| compound | symmetry | system | functional | remark | result |
|---|---|---|---|---|---|
| Bi2Pd4ZrCa | R-3m | under an applied pressure of 2 GPa | vdW-DF-cx | - | DOS within ~0.2 eV of EF 0.248 states/eV per atom |
| MgIn | P4/mmm | - | GGA-PBE | - | DOS within ~0.2 eV of EF 0.414 states/eV per atom; mean Fermi velocity ⟨vF⟩ 12.65 10⁵ m/s |
| zinc germanium nitride | P-6m2 | under an applied pressure of 3 GPa | PBE+D3(BJ) | doubtful | DOS within ~0.2 eV of EF 0.327 states/eV per atom |
| SnNbSr2O6 | P4/mmm | - | BLYP | - | DOS within ~0.2 eV of EF 0.143 states/eV per atom |
| bismuth antimonate | P-4m2 | under an applied pressure of 4 GPa | TPSS | doubtful | DOS within ~0.2 eV of EF 0.203 states/eV per atom |
| NiPt2Co | Pmmm | - | DFT-LDA | - | DOS within ~0.2 eV of EF 1.297 states/eV per atom; mean Fermi velocity ⟨vF⟩ 2.976 10⁵ m/s; spin polarization near the Fermi level -34.37 %; maximum local spin moment 1.778 μ_B |
| Pb3Ca | Pm-3m | - | r²SCAN | doubtful | DOS within ~0.2 eV of EF 0.363 states/eV per atom; mean Fermi velocity ⟨vF⟩ 5.580 10⁵ m/s |
| vanadium diselenide | - | freestanding sheet | r2SCAN+rVV10 | - | DOS within ~0.2 eV of EF 0.374 states/eV per atom; spin polarization near the Fermi level 8.61 %; maximum local spin moment 1.048 μ_B |
| CaF2-type Ga2Pt | - | - | WC | - | DOS within ~0.2 eV of EF 0.386 states/eV per atom; mean Fermi velocity ⟨vF⟩ 10.43 10⁵ m/s |
| TaW4Nb3 | Cmmm | +6.75% shear strain between [001] and [010] | GGA-PBEsol | - | DOS within ~0.2 eV of EF 0.665 states/eV per atom; strain energy per atom 26.59 meV/atom; τ 7.502 GPa |
| ordered Co2Si0.5Ge0.5 | P-6m2 | - | RPBE | - | DOS within ~0.2 eV of EF 1.039 states/eV per atom |
| SnCoAu2 | P-6m2 | - | GGA-PBE | not the ground state | DOS within ~0.2 eV of EF 1.001 states/eV per atom; mean Fermi velocity ⟨vF⟩ 2.831 10⁵ m/s; spin polarization near the Fermi level -64.69 %; maximum local spin moment 1.924 μ_B |
| PtPd | P4/mmm | in the unit cell of PdNi | DFT-LDA | - | DOS within ~0.2 eV of EF 1.307 states/eV per atom; mean Fermi velocity ⟨vF⟩ 4.480 10⁵ m/s |
| W4Ta | C2/m | - | TPSS | - | DOS within ~0.2 eV of EF 0.372 states/eV per atom |
| WTa3Si4 | Pmm2 | - | LAK | - | DOS within ~0.2 eV of EF 0.409 states/eV per atom |
| TiScLa2O6 | Fm-3m | in the unit cell of La2ScAlO6 | LAK | - | DOS within ~0.2 eV of EF 0.431 states/eV per atom |
| NiPd | R-3m | (0001)-plane biaxial strain: +1.5% | revTPSS | - | DOS within ~0.2 eV of EF 1.271 states/eV per atom; mean Fermi velocity ⟨vF⟩ 3.157 10⁵ m/s; spin polarization near the Fermi level -73.85 %; maximum local spin moment 0.818 μ_B |
| InPtK | F-43m | - | r²SCAN | - | DOS within ~0.2 eV of EF 0.462 states/eV per atom; mean Fermi velocity ⟨vF⟩ 4.670 10⁵ m/s |
| NbMnO4 | I-4m2 | - | GGA-PBE | - | DOS within ~0.2 eV of EF 0.252 states/eV per atom; spin polarization near the Fermi level 81.56 %; maximum local spin moment 3.644 μ_B |
| Zr3Mn3Sn2 | P-6m2 | - | revTPSS | - | DOS within ~0.2 eV of EF 0.885 states/eV per atom; spin polarization near the Fermi level -2.43 %; maximum local spin moment 3.409 μ_B |
| AuIn4 | C2/m | +0.8% uniaxial strain along [010] | GGA-PBEsol | - | DOS within ~0.2 eV of EF 0.403 states/eV per atom; strain energy per atom 0.280 meV/atom; uniaxial stress (tension positive) 0.290 GPa |
| ZrNb2N3 | P-3m1 | at 6 GPa | GGA-PBE | - | DOS within ~0.2 eV of EF 0.390 states/eV per atom |
| Pd3Fe | P4/mmm | - | GGA-PBEsol | not the ground state | DOS within ~0.2 eV of EF 0.789 states/eV per atom; mean Fermi velocity ⟨vF⟩ 4.540 10⁵ m/s; spin polarization near the Fermi level -38.63 %; shear modulus (VRH average) 77.68 GPa; E_VRH 206.1 GPa; elastic stiffness constant C11 339.6 GPa |
| β1-AlCu3 | - | in the unit cell of Ni3Al | GGA-PBE | - | DOS within ~0.2 eV of EF 0.257 states/eV per atom; mean Fermi velocity ⟨vF⟩ 11.92 10⁵ m/s |
| BiCu | P6_3/mmc | - | r²SCAN | - | DOS within ~0.2 eV of EF 0.392 states/eV per atom; mean Fermi velocity ⟨vF⟩ 9.094 10⁵ m/s |
| VWS2Se2 | P3m1 | (0001)-plane biaxial strain: +2% | PBE+D3(BJ) | - | DOS within ~0.2 eV of EF 0.255 states/eV per atom; spin polarization near the Fermi level -56.35 %; maximum local spin moment 0.760 μ_B; strain energy per atom 10.23 meV/atom; mean in-plane stress (negative in compression) 4.434 GPa |
| TiMoS3 | P21/m | -1.5% biaxial strain in the (001) plane | r²SCAN | - | DOS within ~0.2 eV of EF 0.344 states/eV per atom; strain energy per atom 5.012 meV/atom; mean in-plane stress (negative in compression) -3.003 GPa |
| CrWMoN3 | P3m1 | - | r²SCAN | - | DOS within ~0.2 eV of EF 0.702 states/eV per atom |
| WTaS2Se2 | P3m1 | - | vdW-DF-cx | - | DOS within ~0.2 eV of EF 0.431 states/eV per atom |
| Pd4Se | P-42_1c | (001)-plane biaxial strain: +1% | GGA-PBE | - | DOS within ~0.2 eV of EF 0.485 states/eV per atom |
| SnSi3C2Ge2 | Pm | +1.5% shear strain between [001] and [010] | GGA-PBE | - | DOS within ~0.2 eV of EF 0.258 states/eV per atom; strain energy per atom 0.424 meV/atom; τ 0.581 GPa |
| HfN | Fm-3m | on the lattice of TiN | SCAN | - | DOS within ~0.2 eV of EF 0.234 states/eV per atom; mean Fermi velocity ⟨vF⟩ 13.33 10⁵ m/s |